First-principles data

Compound & Symmetry & Theory & Remark & Formation energy [eV/atom] \\
\hline
PtCo₃B₂ & Fmm2 & r²SCAN & - & -0.12 \\
CrNi₆Si & P4/mmm & AM05 & doubtful: it includes the strain energy of another functional's geometry & -0.28 \\
ZrNbS₄ & P2/m & LDA & doubtful: it includes the strain energy of another functional's geometry & -1.40 \\
NbMo₃S₂Se₆ & P6̄m2 & rev-vdW-DF2 & - & -0.80 \\